ZrMoIr₆ in P4/mmm, No. 123
functional: GGA-PBEsol
formation energy: -0.5 eV per atom

Ag₂NiGeS₄ in I-4, No. 82
functional: PET-OMat-S (machine-learned potential)
formation energy: -0.2 eV per atom

MnIr₂Al₃ in P4/mmm, No. 123
functional: r²SCAN
remark: doubtful
formation energy: -0.8 eV per atom

SrCd5Se6 in C2/m
functional: PET-OMat-S+D3(BJ) (machine-learned potential)
formation energy: -0.8 eV per atom